Calculated properties

## monoclinic Ga3B3NAs5 (P2, #3), neutral vacancy on the boron sublattice (next to 4 As), 24-atom simulation cell, with respect to the elemental phases
PET-OMAD-S (machine-learned potential) results
formation enthalpy: 0.07 eV

## cubic AlB3N4 (P-43m, #215), neutral vacancy on the nitrogen sublattice, 64-atom simulation cell, with respect to the elemental phases
PET-OMat-S (machine-learned potential) results
formation enthalpy: 3.33 eV

## TiTa2NbMo4 (R-3m), neutral Nb vacancy, 32-atom cell, from the pure elements
r²SCAN results
formation enthalpy: 4.27 eV

## orthorhombic Ag14GaSn (Amm2, #38), neutral vacancy on the silver sublattice (site 7 of 7), 32-atom simulation cell, with respect to the elemental phases
GGA-PBEsol results
formation enthalpy: 0.84 eV

## Zr6TiC7 (R-3m), neutral Zr vacancy (site 1 of 3), 42-atom cell, from the pure elements
r²SCAN results
formation enthalpy: 9.55 eV

## K2NbRuO6 (Fm-3m), neutral Ru vacancy, 40-atom cell, from the pure elements
HSE results
remark: doubtful: it includes the strain energy of another functional's geometry
formation enthalpy: 10.04 eV

## orthorhombic Sr3MnN3 (Cmcm, #63), neutral native nitrogen interstitial, 28-atom simulation cell, with respect to the elemental phases
HSE results
remark: doubtful: it includes the strain energy of another functional's geometry
formation enthalpy: 0.75 eV

## AgCuFe2O4 (P-6m2), neutral Cu-on-Fe antisite, 32-atom cell, from the pure elements
r²SCAN results
remark: doubtful
formation enthalpy: 2.35 eV

## trigonal Ca3LaZn8 (P3, #143), neutral vacancy on the calcium sublattice (next to 1 Ca, 3 La and 12 Zn), 36-atom simulation cell, with respect to the elemental phases
TM results
remark: doubtful: it includes the strain energy of another functional's geometry
formation enthalpy: 1.41 eV

## α-Y2Si2O7, neutral vacancy on the oxygen sublattice (site 2 of 14), 44-atom simulation cell, with respect to the elemental phases
GGA-PBEsol results
formation enthalpy: 5.51 eV

## cubic NbVMo2 (Fm-3m, #225), neutral molybdenum-on-niobium antisite defect, 32-atom simulation cell, with respect to the elemental phases
AM05 results
remark: doubtful: it includes the strain energy of another functional's geometry
formation enthalpy: 0.00 eV

## triclinic Na4TiO4 (P-1, #2), neutral native oxygen interstitial, 36-atom simulation cell, with respect to the elemental phases
r²SCAN results
formation enthalpy: 0.21 eV

## trigonal Cd3SSe2 (P3m1, #156), neutral vacancy on the sulfur sublattice (site 1 of 2), 36-atom simulation cell, with respect to the elemental phases
GGA-PBEsol results
formation enthalpy: 2.81 eV

## rhombohedral Cd7S6Se (R3m, #160), neutral vacancy on the sulfur sublattice (site 4 of 6), 42-atom simulation cell, with respect to the elemental phases
HSE results
remark: doubtful: it includes the strain energy of another functional's geometry
formation enthalpy: 3.07 eV

## tetragonal CaCu6Si2 (P4/mmm, #123), neutral calcium-on-silicon antisite defect, 36-atom simulation cell, with respect to the elemental phases
GGA-PBEsol results
remark: doubtful
formation enthalpy: 3.30 eV

## Ca2PtPd3Al4 (P-4m2), neutral C interstitial, 30-atom cell, from the pure elements
GGA-PBEsol results
formation enthalpy: 2.20 eV

## Ca4CuGa (I422), neutral Cu vacancy, 24-atom cell, from the pure elements
HSE results
remark: doubtful: it includes the strain energy of another functional's geometry
formation enthalpy: 0.34 eV

## TaW4 (I4/m), neutral W vacancy, 25-atom cell, Ta-rich
GGA-PBEsol results
formation enthalpy: 4.17 eV

## tetragonal Cs2SrMgBi2 (P-4m2, #115), neutral vacancy on the cesium sublattice, 24-atom simulation cell, with respect to the elemental phases
r²SCAN+rVV10 results
formation enthalpy: 2.45 eV

## Sr3AsClBr2 (P4/mmm), neutral Cl interstitial, 28-atom cell, from the pure elements
HSE results
remark: doubtful: it includes the strain energy of another functional's geometry
formation enthalpy: -0.77 eV

## rhombohedral In4Bi3 (R-3, #148), neutral interstitial carbon atom, supercell size: 28 atoms, chemical potential limit: In-rich
HSE results
remark: doubtful: it includes the strain energy of another functional's geometry
formation enthalpy: 3.06 eV

## trigonal SrLaCu2As2 (P-3m1, #164), neutral strontium-on-lanthanum antisite defect, 24-atom simulation cell, with respect to the elemental phases
optPBE-vdW results
remark: doubtful: it includes the strain energy of another functional's geometry
formation enthalpy: 0.54 eV

## hexagonal ordered SrAuP0.5As0.5 (P-6m2, #187), neutral interstitial lithium atom, 24-atom simulation cell, with respect to the elemental phases
PBEsol+D3(BJ) results
remark: doubtful: it includes the strain energy of another functional's geometry
formation enthalpy: 0.84 eV

## monoclinic ordered Ga0.375Al0.625As (Cm, #8), neutral vacancy on the arsenic sublattice (site 6 of 6), 32-atom simulation cell, with respect to the elemental phases
r²SCAN results
formation enthalpy: 4.34 eV

## tetragonal ordered Hf0.5Zr0.5PdCuAl (P-4m2, #115), neutral aluminum-on-copper antisite defect, 32-atom simulation cell, with respect to the elemental phases
r²SCAN+SOC results
remark: doubtful: it includes the strain energy of another functional's geometry
formation enthalpy: -0.04 eV

## monoclinic CsAuTe2Se (C2/c, #15), neutral vacancy on the cesium sublattice, 40-atom simulation cell, with respect to the elemental phases
GGA-PBEsol results
formation enthalpy: 2.89 eV

## tetragonal SrY3Zn4 (P4/mmm, #123), neutral strontium-on-yttrium antisite defect (site 1 of 3), 32-atom simulation cell, with respect to the elemental phases
r²SCAN+SOC results
remark: doubtful: it includes the strain energy of another functional's geometry
formation enthalpy: 0.62 eV

## monoclinic ordered Cs0.5K0.5O (C2/c, #15), neutral vacancy on the potassium sublattice, 32-atom simulation cell, with respect to the elemental phases
HSE results
remark: doubtful: it includes the strain energy of another functional's geometry
formation enthalpy: 2.13 eV

## cubic K2ScRuO6 (Fm-3m, #225), neutral scandium-on-ruthenium antisite defect, 40-atom simulation cell, with respect to the elemental phases
r²SCAN+rVV10 results
formation enthalpy: -0.70 eV

## IrZnIn2 (P63/mmc), neutral In vacancy, 32-atom cell, from the pure elements
r²SCAN results
formation enthalpy: -0.01 eV

## cubic La4Si3 (I-43d, #220), neutral interstitial nitrogen atom, supercell size: 28 atoms, chemical potential limit: La-rich
LDA results
remark: doubtful: it includes the strain energy of another functional's geometry
formation enthalpy: -1.79 eV

## Ti3WMo2B4 (Amm2), neutral Mo-on-Ti antisite (12-fold site), 30-atom cell, from the pure elements
HSE results
remark: doubtful: it includes the strain energy of another functional's geometry
formation enthalpy: 0.57 eV